{"compound": "clean bixbyite Y2O3(111) surface", "system": "surface Y atom (bonded to 5 O, and to O of the adsorbate; 1.0 Å below the adsorbate-free surface's top heavy atom; one of 3 alike) beside reacted HCOOH (split into CHO2 (on Y) and H (on O)), coverage 0.52 per nm²", "method": "r2SCAN+rVV10", "remark": "other products may be lower", "shortest Y-O bond distance [Å]": 2.19, "longest Y-O bond distance [Å]": 2.34, "interatomic distance of the Y-O bond (substrate to adsorbate) [Å]": 2.54}